Computed values

the gas-phase reaction Ir(acac)(chd) + H2 → IrH(chd) + Hacac, acac: acetylacetonato, chd: 1,3-cyclohexadiene by r2SCAN-D4//ωB97M-V (remark: not checked against measurements; the saddle lies below the separated products; oxidative addition wasn't searched) -> activation enthalpy at 298 K (one step, from separated reactants) 102.8 kJ/mol